At the r2SCAN+rVV10 level, an inhibitor layer of butylsilane (bound by SiH3(nBu) + H* → SiC4H11* + H2) on non-crystalline HfO₂ with 6.7 surface OH groups per square nanometer (supercell area 1.19 nm², surface density 0.8 molecules per nm²) (remark: one patch of a glass that a learned potential made; this layer may not form) shows an absolute energy of the slab's highest occupied level (vs. vacuum) of -5.91 eV and a conduction band minimum of the slab relative to vacuum of -1.62 eV.
According to r2SCAN+rVV10, a full inhibitor layer of bis(dimethylamino)dimethylsilane (bound by SiMe2(NMe2)2 + H* → SiC4H12N* + C2H7N) on amorphous MoO3 with 4.1 OH per nm² (a model of molybdenum's native oxide) (1.46 nm² cell, 2.0 molecules per nm²) (remark: one patch of a glass that a learned potential made; this layer may not form) has an absolute energy of the slab's highest occupied level (vs. vacuum) of -5.06 eV and a conduction band minimum of the slab relative to vacuum of -4.67 eV.